Computed values

| Formula | System | Method | Remark | Decadic logarithm of the rate coefficient in s⁻¹ for reaction out of the adsorbed state at 250 °C |
|---|---|---|---|---|
| amorphous SiO$_2$ surface bearing 4.1 OH groups per nm² | reaction Ru(tmm)(CO)3 → Ru(tmm)(CO)2* + CO (Ru(tmm)(CO)3 = tricarbonyl(trimethylenemethane)ruthenium) at a full inhibitor layer of butyltrihydroxysilane (bound by Si(nBu)(OH)3 + H* → SiC4H11O2* + H2O; 2.8 per nm²), less one molecule per cell,, 1.45 nm² supercell, gas pressure 10 Pa | transition-state theory on HSE06-D3(BJ)//r²SCAN+rVV10 | not checked against measurements; one patch of a glass that a learned potential made; the slab has a lower form; with estimated vibrations | -5.0 |